First-principles data

| compound | system | method | remark | Pd 3d5/2 binding energy (referenced to the Fermi level, calibrated to one measured line) [eV] | Pd 3d5/2 binding energy shift relative to the substrate peak [eV] |
|---|---|---|---|---|---|
| pristine palladium (111) substrate | surface Pd atom (bonded to H and 9 Pd; level with the adsorbate-free surface's top heavy atom; one of 6 alike) beside reacted SiH3(NiPr2) (split into C6H14NSi (on Pd) and 3 × H (on Pd)), surface coverage 0.95 nm⁻² | RPBE ΔSCF on r2SCAN+rVV10 geometries | its lab check passed, but had no case like this; other products may be lower | 335.09 | 0.00 |